We ran r2SCAN on a Zn atom (bonded to 4 O; 2.54 Å from the defect) at an O vacancy holding two H (charge 0; as two H on metals; the missing O was bonded to 1 Ga and 3 Zn; nearest metals Zn at 1.7 Å, Zn at 1.9 Å, Zn at 2.5 Å, Ga at 3.1 Å and In at 3.4 Å) in amorphous-phase InGaZnO₄ (remark: not checked against measurements; a learned potential made the glass; with the core hole its sign may differ) and found that its initial-state chemical shift of the Zn 1s binding energy from its mean in the defect-free film is 0.50 eV and its initial-state Zn 1s core-level shift (CLS) from the same atom's binding energy in the pristine structure is 0.30 eV.